Computed values

| formula | symmetry | case | theory | result |
|---|---|---|---|---|
| ZrMnFe | Amm2, orthorhombic | - | DFT-PBEsol | bulk modulus B 181 GPa |
| TmZr5 | P-62m | (30-31) surface | DFT (r2SCAN) | work function 3.26 eV |
| Ca6Sn2O | Fm-3m, cubic | zinc at an interstitial site (Zn(i)) | the study of a defect (r²SCAN, against HSE06's band edges) | formation energy of the defect with the Fermi level at mid-gap, under growth conditions that favour it 2.41 eV; energy to form the interstitial from its elemental reservoir at a mid-gap Fermi level 1.90 eV |
| Zr2CuAl5 | I4/mmm, tetragonal | - | r²SCAN, from the Fermi surface | average Drude plasma frequency 4.44 eV |
| Y4SbS2 | Cmcm | (001) surface | r²SCAN+rVV10 | work function 3.31 eV |
| Sc3PN | Pnma, orthorhombic | (010) surface | DFT (r2SCAN) | specific surface energy 1.42 J/m² |
| Ca16ScSn14O46(NO2) | P-1, triclinic | non-spin-polarized | r²SCANh | calculated Eg 2.36 eV |
| Ca2PbI6 | R-3m, rhombohedral | - | r²SCAN+rVV10 | magnetization M 0.00 Bohr magnetons per atom |
| Pm2Ni | C2/m, monoclinic | - | DFT (r2SCAN) | shear modulus G 20 GPa; E 52 GPa |
| La3MgAlS7 | P63, hexagonal | - | a calculation of effective masses (r²SCAN on HSE06's structure, without spin-orbit coupling) | splitting between the top two valence bands at the VBM 0.00 eV |
| AgCuGa2O4 | P-6m2, hexagonal | - | DFT (r2SCAN) | ρ_calc 6.81 g/cc; energy above the lowest-energy combination of other phases 31 meV/atom; E_coh 4.44 eV per atom |
| Hf7Pd16CuSn8 | Fm-3m, cubic | - | DFT (r2SCAN) | formation enthalpy -0.66 eV per atom |
| Zr2TaSi2 | P4/mbm, tetragonal | (100) surface | DFT (r2SCAN) | work function 3.93 eV |
| CdSnAsP | Cc, monoclinic | - | hybrid DFT (HSE06) | calculated Eg 0.73 eV |
| L21 Rh2MnAl | - | - | DFT (r2SCAN) | formation enthalpy -0.85 eV per atom |
| Pt2Mo-type MoNi2 | - | - | r²SCAN+rVV10 | bulk modulus B 264 GPa |